Calculated properties

We ran ωB97M-V//ωB97X-D3(BJ) on gaseous Ni(O2CH)⁺ (cation of: (formato)nickel) and found that its ground-state spin multiplicity is 3.
We ran r2SCAN-D4//ωB97X-D3(BJ) on the gas-phase dissociative ionization e⁻ + SiMe3(nPr) → SiMe2(nPr)⁺ + CH3 + 2 e⁻ (remark: not checked against measurements) and found that its thermochemical threshold energy at 0 K is 9.73 eV.